First-principles data

At the r2SCAN+rVV10 level, CrO3 (Amm2, no. 38) shows an electron density-of-states effective mass of 2.3 m0, a Nc at 300 K of 8.5e+19 per cm³, an energy separation between the two lowest conduction bands of 0.53 eV, an effective mass of a hole (m*h) of 2.2 m0, a valence band DOS mass of 5.0 m0 and an effective DOS Nv (T = 300 K) of 2.8e+20 per cm³.
According to r2SCAN, CaAgAs (P-62m, no. 189) has a real part ε1 of the complex permittivity for 633 nm light of 15 and an imaginary relative permittivity (2nk) at 633 nm of 6.2.
At the r2SCAN level, NaNd(SO4)2·H2O (P3121, no. 152) shows a H–O nearest-neighbor distance of 0.97 Å, a S–O nearest-neighbor distance of 1.47 Å, a Na–O nearest-neighbor distance of 2.44 Å and a Nd–O nearest-neighbor distance of 2.46 Å.
At the r2SCAN+U+rVV10 level, KCrSn2Cl8 (P-1, no. 2) shows an effective mass of electrons in the [10−1] direction of 1.7 m0, a conduction-band effective mass 4° off the ac-plane normal of 20 m0 and an electron effective mass at 15° from [101] of 37 m0.